| Crystal | System | Functional | Remark | out-of-plane IR intensity per cell [km/mol] |
|---|---|---|---|---|
| α-cristobalite SiO2(101) with a single-silanol density of 4.9 nm⁻² | band of the C-C stretch of CH bonded to two C and Ru (the lower in wavenumber of 2 such; one mode per cell) at the reacting site after the step O-H* + RuCpEt(CO)2 → O-Ru(C5H5)(CO)2* + C2H6, 1.6 nm² supercell | rev-vdW-DF2 | not checked against measurements; the product may have lower forms | 1.4 |